Calculated properties

| crystal | space group | case | method | conduction band minimum below the vacuum level [eV] |
|---|---|---|---|---|
| Al₂GeO₅(001) surface | Cmcm | thickness t = 9.4 Å | DFT-PBEsol | 4.30 |